Within DFT-r2SCAN, a sheet of CrIBr2 (remark: doubtful: it includes the strain energy of another functional's geometry) is found to have a formation energy from the elements of -1.07 eV per atom.